Simulation summary

r2SCAN gives C_i^{0} in tetragonal Pd2BaP in I41/amd, tetragonal (calculated in a cell of 32 atoms) a N(E) within ~0.4 eV of EF of 0.298 states/eV per atom.
vdW-DF2 gives the orthorhombic IrV5 (100) surface in Cmmm, orthorhombic (8.5 Å thick layer) a N(E) within ~0.2 eV of EF of 1.036 states/eV per atom.
r2SCAN predicts that the orthorhombic CuIr2La2 (100) surface in Immm, orthorhombic (4.3 Å thick layer) has a specific surface energy of 1.04 J m⁻².
r2SCAN+D3(BJ) predicts that V_La^{0} (next to 8 Cu and 4 Ge) in orthorhombic Cu3La2Ge in Fmmm, orthorhombic (pure-element reservoirs, 36-atom supercell) has a defect formation enthalpy ΔHf of 4.00 eV.
HSE06 predicts that K_Y in cubic YB6 in Pm-3m, cubic (site fraction 1/4) has a N(E) within ~0.4 eV of EF of 0.076 states/eV per atom.
PBEsol gives Ti substituting for W (site 2 of 2) in monoclinic WO3 in P21/c (1 in 8) (remark: doubtful: the moment doesn't fit the electron count, so bands are partly filled on this k-mesh) a total magnetic moment per cell of 1.343 μB and a maximum local spin moment of 0.205 μB.
rSCAN predicts that Mg2SiO4 in Cmc21 has a calculated maximum bandgap in the neighbourhood of the Fermi energy of 5.713 eV and a calculated occupied-unoccupied gap of 5.713 eV. As measured, Mg2SiO4 (forsterite, Pnma) has a band gap of 7.8 eV.
PBEsol gives trigonal CrMgRbCsH6 in P3m1, trigonal (remark: doubtful: two programs disagree under PBEsol) a maximum local spin moment of 1.498 μB.
PBEsol+DMFT gives Ir3Co4 in I4/mmm a calculated bandgap of 0.00 eV.
HISS predicts that orthorhombic AgAu2 in Pnma, orthorhombic has a N(E) within ~0.4 eV of EF of 0.207 states/eV per atom.
r2SCAN+rVV10 gives the trigonal GaMnMoC (11-20) surface in P-3m1, trigonal (7.4 Å thick layer) a N(E) within ~0.2 eV of EF of 0.519 states/eV per atom, a spin polarisation near the Fermi level of -2.35 % and a maximum local spin moment of 3.168 μB.
LDA gives monoclinic CdGePAs in Cc, monoclinic a calculated occupied-unoccupied gap of 0.060 eV.
PBEsol gives V_Se^{0} (site 2 of 3) in monoclinic TiBa2Se4 in P21/m, monoclinic (calculated in a cell of 28 atoms) a total magnetic moment per cell of 1.976 μB and a maximum local spin moment of 0.881 μB.
HISS gives the orthorhombic FeTlBr4 (001) surface in Pnna, orthorhombic (10.1 Å thick layer) (remark: not the ground state) a VBM depth below vacuum of 8.12 eV.
HSE06 gives In substituting for Cu in chalcopyrite CuGaTe2 in I-42d (1 in 8) a calculated maximum bandgap in the neighbourhood of the Fermi energy of 0.796 eV and a calculated occupied-unoccupied gap of 0.000 eV. Measurements on undoped CuGaTe2 (chalcopyrite, I-42d) find a band gap of 1.23 eV.
r2SCAN predicts that Hf_Lu in orthorhombic AlPtLu in Pnma, orthorhombic (site fraction 1/8) has a lattice constant a of 6.717 angstrom, a b-axis length of 4.332 angstrom, a lattice parameter c of 7.640 angstrom, an average nearest-neighbor distance at the 11-coordinate dopant site of 3.023 angstrom and a volume change per atom of -0.966 %.